Simulation summary

| Compound | Space group | Method | Result |
|---|---|---|---|
| Cl4MgTl2 | C2/m | r²SCAN | CBM effective mass 0.78 m_0 |
| HfCu4Al3 | P4/mmm | r²SCAN | calculated energy band gap 0.00 eV |
| As7B4Ga3 | R3m | PET-OMat-S (machine-learned potential) | C44 52.66 GPa; polycrystalline Poisson's ratio ν (Hill average) 0.227; estimated Vickers hardness (empirical correlation) 8.820 GPa; speed of sound (longitudinal, polycrystalline) 5.665 km s⁻¹; vt (polycrystal) 3.369 km s⁻¹; Debye temperature (elastic) 424.5 K |
| CoCrTa2 | Fm-3m | GAM | C12 140.5 GPa; C44 106.8 GPa; highest spin moment of any atom 1.275 μ_B; polycrystalline Poisson's ratio ν (Hill average) 0.284; speed of sound (longitudinal, polycrystalline) 5.134 km s⁻¹; vt (polycrystal) 2.820 km s⁻¹ |